crystal & space group & case & method & remark & result \\
\hline
ZnTaVO6 & Cm & - & PBEsol+U & doubtful: it includes the strain energy of another functional's geometry & mixing enthalpy with respect to C2/m ZnV2O6 and C2/m ZnTa2O6 5.979 meV atom⁻¹ \\
Fe3Ni4Ga & I4/mmm & neutral V_Ga defect, 32-atom cell & r2SCAN & - & mean outward displacement of first-shell atoms from the defect site -0.057 Å; maximum displacement of a host atom from its unrelaxed position 0.177 Å \\
FeCo2 & P-3m1 & (11-20) surface, 7.9 Å film & PBEsol & - & N(E) within ~0.2 eV of EF 1.075 states/eV per atom; near-EF spin polarization -70.71 %; max. atomic spin moment ms 2.887 μ_B \\
ordered Hf0.5Zr0.5Cu3 & R-3 & - & r2SCAN & - & N(E) within ~0.2 eV of EF 0.632 states/eV per atom \\
Ti5PdSb2 (101) surface & I4/mcm & 11.5 Å film & SG4 & - & E_vac − EF 3.82 eV \\
CoPtNi2 & P4mm & (110) surface, 7.4 Å film & HSEsol & - & magnetic moment per atom 1.06 μB/atom \\
FeMn4CoPt4 & Amm2 & - & PBEsol & - & N(E) within ~0.4 eV of EF 1.080 states/eV per atom; near-EF spin polarization 27.42 %; max. atomic spin moment ms 3.597 μ_B; mixing enthalpy with respect to Amm2 FeCo5Pt4 and Amm2 FeMn5Pt4 29.50 meV atom⁻¹ \\
In8P5As2Sb & Amm2 & neutral H_i defect, 32-atom cell, from the pure elements & LDA & doubtful: it includes the strain energy of another functional's geometry & E_form 0.58 eV \\
Pd3AuTe8 & C2/m & neutral Te vacancy (site 3 of 3), 36-atom cell, from the pure elements & TM & doubtful: it includes the strain energy of another functional's geometry & E_form 1.53 eV \\
Cd2ZnSSe2 & Cmc21 & Cu_Zn defect, 1 in 6 & r2SCAN & - & ΔE_sub 1.91 eV \\
CsLaTe2 & R-3m & (11-20) surface, 14.1 Å film & SevenNet-0 (machine-learned potential) & - & E_surf 0.38 J m-2 \\
Pt3CdO6 & Cmmm & Ga_Cd defect, 1 in 4 & r2SCAN+D3(BJ)-ATM & doubtful: the moment doesn't fit the electron count, so bands are partly filled on this k-mesh & total spin moment per cell 0.867 μ_B; max. atomic spin moment ms 0.065 μ_B \\